Computed values

Calculations on ScNiGe (Pnma) with r2SCAN+rVV10 yield a highest ⁴⁵Sc NQR frequency of 0.69 MHz.
With r2SCAN+rVV10, we obtain for ScRuP (Pnma) a highest ⁴⁵Sc NQR frequency of 1.97 MHz.